Calculated properties

binary-encounter-Bethe (BEB) theory on G0W0 levels//ωB97X-D3(BJ) gives gaseous B(SiH3) (name: (silyl)boron) (remark: not checked against measurements; a structure keeps a stray imaginary mode) a total electron-impact ionization cross section Q_ion(70 eV) of 7.18 Å², a total electron-impact ionization cross section Q_ion(100 eV) of 6.59 Å², a total electron-impact ionization cross section Q_ion(200 eV) of 4.80 Å², a total electron-impact ionization cross section Q_ion(500 eV) of 2.64 Å² and a total electron-impact ionization cross section Q_ion(1000 eV) of 1.56 Å².
binary-encounter-Bethe (BEB) theory on G0W0 levels//ωB97X-D3(BJ) predicts that gaseous SnMe3(iPr) (name: isopropyltrimethyltin) (remark: not checked against measurements) has a total electron-impact ionization cross section Q_ion(70 eV) of 23.4 Å², a total electron-impact ionization cross section Q_ion(100 eV) of 22.3 Å², a total electron-impact ionization cross section Q_ion(200 eV) of 17.1 Å², a total electron-impact ionization cross section Q_ion(500 eV) of 9.80 Å² and a total electron-impact ionization cross section Q_ion(1000 eV) of 5.87 Å².
binary-encounter-Bethe (BEB) theory on G0W0 levels//ωB97X-D3(BJ) predicts that gaseous TeH(NCO) (name: hydrido(isocyanato)tellurium) (remark: not checked against measurements) has a total electron-impact ionization cross section Q_ion(70 eV) of 9.96 Å², a total electron-impact ionization cross section Q_ion(100 eV) of 9.64 Å², a total electron-impact ionization cross section Q_ion(200 eV) of 7.62 Å², a total electron-impact ionization cross section Q_ion(500 eV) of 4.47 Å² and a total electron-impact ionization cross section Q_ion(1000 eV) of 2.71 Å².
binary-encounter-Bethe (BEB) theory on G0W0 levels//ωB97X-D3(BJ) gives gaseous TiCl3(acac) (name: (acetylacetonato)trichlorotitanium) (remark: not checked against measurements) a total electron-impact ionization cross section Q_ion(70 eV) of 29.1 Å², a total electron-impact ionization cross section Q_ion(100 eV) of 28.4 Å², a total electron-impact ionization cross section Q_ion(200 eV) of 22.7 Å², a total electron-impact ionization cross section Q_ion(500 eV) of 13.4 Å² and a total electron-impact ionization cross section Q_ion(1000 eV) of 8.13 Å².
binary-encounter-Bethe (BEB) theory on G0W0 levels//ωB97X-D3(BJ) predicts that gaseous MgCp(SiH3) (name: (cyclopentadienyl)(silyl)magnesium) (remark: not checked against measurements) has a total electron-impact ionization cross section Q_ion(70 eV) of 19.6 Å², a total electron-impact ionization cross section Q_ion(100 eV) of 18.4 Å², a total electron-impact ionization cross section Q_ion(200 eV) of 13.9 Å², a total electron-impact ionization cross section Q_ion(500 eV) of 7.89 Å² and a total electron-impact ionization cross section Q_ion(1000 eV) of 4.72 Å².
binary-encounter-Bethe (BEB) theory on G0W0 levels//ωB97X-D3(BJ) predicts that gaseous SeCl(NMe2) (name: chloro(dimethylamido)selenium) (remark: not checked against measurements) has a total electron-impact ionization cross section Q_ion(70 eV) of 16.2 Å², a total electron-impact ionization cross section Q_ion(100 eV) of 15.5 Å², a total electron-impact ionization cross section Q_ion(200 eV) of 12.0 Å², a total electron-impact ionization cross section Q_ion(500 eV) of 6.87 Å² and a total electron-impact ionization cross section Q_ion(1000 eV) of 4.12 Å².
binary-encounter-Bethe (BEB) theory on G0W0 levels//ωB97X-D3(BJ) predicts that gaseous PH2(NEtMe) (name: (ethylmethylamino)phosphine) (remark: not checked against measurements) has a total electron-impact ionization cross section Q_ion(70 eV) of 15.9 Å², a total electron-impact ionization cross section Q_ion(100 eV) of 15.2 Å², a total electron-impact ionization cross section Q_ion(200 eV) of 11.8 Å², a total electron-impact ionization cross section Q_ion(500 eV) of 6.82 Å² and a total electron-impact ionization cross section Q_ion(1000 eV) of 4.10 Å².
binary-encounter-Bethe (BEB) theory on G0W0 levels//ωB97X-D3(BJ) predicts that gaseous Zn(OSiH3) (name: (siloxo)zinc) (remark: not checked against measurements) has a total electron-impact ionization cross section Q_ion(70 eV) of 8.86 Å², a total electron-impact ionization cross section Q_ion(100 eV) of 8.79 Å², a total electron-impact ionization cross section Q_ion(200 eV) of 7.42 Å², a total electron-impact ionization cross section Q_ion(500 eV) of 4.75 Å² and a total electron-impact ionization cross section Q_ion(1000 eV) of 3.03 Å².
binary-encounter-Bethe (BEB) theory on G0W0 levels//ωB97X-D3(BJ) predicts that gaseous SiHCl (name: chlorosilylene) (remark: not checked against measurements) has a total electron-impact ionization cross section Q_ion(70 eV) of 7.58 Å², a total electron-impact ionization cross section Q_ion(100 eV) of 7.03 Å², a total electron-impact ionization cross section Q_ion(200 eV) of 5.19 Å², a total electron-impact ionization cross section Q_ion(500 eV) of 2.88 Å² and a total electron-impact ionization cross section Q_ion(1000 eV) of 1.70 Å².
binary-encounter-Bethe (BEB) theory on G0W0 levels//ωB97X-D3(BJ) gives gaseous Ta(NEt)Br3 (name: tribromo(ethylimido)tantalum) (remark: not checked against measurements) a total electron-impact ionization cross section Q_ion(70 eV) of 25.1 Å², a total electron-impact ionization cross section Q_ion(100 eV) of 23.9 Å², a total electron-impact ionization cross section Q_ion(200 eV) of 18.3 Å², a total electron-impact ionization cross section Q_ion(500 eV) of 10.5 Å² and a total electron-impact ionization cross section Q_ion(1000 eV) of 6.27 Å².
binary-encounter-Bethe (BEB) theory on G0W0 levels//ωB97X-D3(BJ) predicts that gaseous SnMe3(OiPr) (name: isopropoxotrimethyltin) (remark: not checked against measurements) has a total electron-impact ionization cross section Q_ion(70 eV) of 24.6 Å², a total electron-impact ionization cross section Q_ion(100 eV) of 23.7 Å², a total electron-impact ionization cross section Q_ion(200 eV) of 18.6 Å², a total electron-impact ionization cross section Q_ion(500 eV) of 10.8 Å² and a total electron-impact ionization cross section Q_ion(1000 eV) of 6.50 Å².
binary-encounter-Bethe (BEB) theory on G0W0 levels//ωB97X-D3(BJ) predicts that gaseous SiCl3(NiPr2) (name: trichloro(diisopropylamino)silane) (remark: not checked against measurements) has a total electron-impact ionization cross section Q_ion(70 eV) of 32.3 Å², a total electron-impact ionization cross section Q_ion(100 eV) of 31.2 Å², a total electron-impact ionization cross section Q_ion(200 eV) of 24.3 Å², a total electron-impact ionization cross section Q_ion(500 eV) of 14.1 Å² and a total electron-impact ionization cross section Q_ion(1000 eV) of 8.46 Å².
binary-encounter-Bethe (BEB) theory on G0W0 levels//ωB97X-D3(BJ) gives gaseous MoF (name: molybdenum monofluoride) (remark: not checked against measurements) a total electron-impact ionization cross section Q_ion(70 eV) of 7.55 Å², a total electron-impact ionization cross section Q_ion(100 eV) of 7.42 Å², a total electron-impact ionization cross section Q_ion(200 eV) of 6.09 Å², a total electron-impact ionization cross section Q_ion(500 eV) of 3.71 Å² and a total electron-impact ionization cross section Q_ion(1000 eV) of 2.29 Å².
binary-encounter-Bethe (BEB) theory on G0W0 levels//ωB97X-D3(BJ) predicts that gaseous MgCpBr (name: bromo(cyclopentadienyl)magnesium) (remark: not checked against measurements) has a total electron-impact ionization cross section Q_ion(70 eV) of 18.5 Å², a total electron-impact ionization cross section Q_ion(100 eV) of 17.5 Å², a total electron-impact ionization cross section Q_ion(200 eV) of 13.4 Å², a total electron-impact ionization cross section Q_ion(500 eV) of 7.64 Å² and a total electron-impact ionization cross section Q_ion(1000 eV) of 4.58 Å².
binary-encounter-Bethe (BEB) theory on G0W0 levels//ωB97X-D3(BJ) predicts that gaseous InH2(OiPr) (name: dihydrido(isopropoxo)indium) (remark: not checked against measurements) has a total electron-impact ionization cross section Q_ion(70 eV) of 15.9 Å², a total electron-impact ionization cross section Q_ion(100 eV) of 15.6 Å², a total electron-impact ionization cross section Q_ion(200 eV) of 12.7 Å², a total electron-impact ionization cross section Q_ion(500 eV) of 7.67 Å² and a total electron-impact ionization cross section Q_ion(1000 eV) of 4.71 Å².
binary-encounter-Bethe (BEB) theory on Hartree-Fock orbitals with an ωB97M-V threshold predicts that gaseous BMe2(CH2Ph) (name: (benzyl)dimethylborane) (remark: not checked against measurements) has a total electron-impact ionization cross section Q_ion(70 eV) of 22.8 Å², a total electron-impact ionization cross section Q_ion(100 eV) of 22.1 Å², a total electron-impact ionization cross section Q_ion(200 eV) of 17.4 Å², a total electron-impact ionization cross section Q_ion(500 eV) of 10.2 Å² and a total electron-impact ionization cross section Q_ion(1000 eV) of 6.15 Å².